Calculated properties

UCoAl4 in P-62m by r2SCAN meta-GGA → total magnetic moment per atom 0.00 Bohr magnetons per atom
YAl in Pm-3m by r2SCAN meta-GGA → total magnetic moment per atom 0.00 Bohr magnetons per atom
Sr2LaTa3O11 in Imm2 by r2SCAN meta-GGA → total magnetic moment per atom 0.00 Bohr magnetons per atom
Cd2CoTeO6 in P21/c by r2SCAN+U → total magnetic moment per atom 0.00 Bohr magnetons per atom
Ag2Br3 in R-3c by r2SCAN meta-GGA (remark: the magnetic order is undecided) → total magnetic moment per atom 0.17 Bohr magnetons per atom
Ba17HgCr12S36 in P1 by HSE06 hybrid DFT (remark: the magnetic order is undecided) → total magnetic moment per atom 0.00 Bohr magnetons per atom
B6O in R-3m by r2SCAN+rVV10 → total magnetic moment per atom 0.00 Bohr magnetons per atom
Pb3SnTe4 in P4/mmm by r2SCAN+rVV10 → total magnetic moment per atom 0.00 Bohr magnetons per atom
Mg2InSbN4 in Pmn21 by r2SCANh → total magnetic moment per atom 0.00 Bohr magnetons per atom
Sr5Mo2N7 in P-1 by r2SCAN meta-GGA → total magnetic moment per atom 0.00 Bohr magnetons per atom
Mn3Pt7 in Cmmm by r2SCAN meta-GGA → total magnetic moment per atom 0.00 Bohr magnetons per atom
double perovskite Ca2ScTaO6 by r2SCAN meta-GGA → total magnetic moment per atom 0.00 Bohr magnetons per atom
W11MoO36 in P1 by r2SCAN+rVV10 → total magnetic moment per atom 0.00 Bohr magnetons per atom
Yb4Ni2C5 in Pmm2 by r2SCAN meta-GGA (remark: the magnetic order is undecided) → total magnetic moment per atom 0.11 Bohr magnetons per atom
Ca5MgO6 in C2/m by r2SCAN+rVV10 → total magnetic moment per atom 0.00 Bohr magnetons per atom
Sc3IrCu2 in P-3m1 by r2SCAN meta-GGA → total magnetic moment per atom 0.00 Bohr magnetons per atom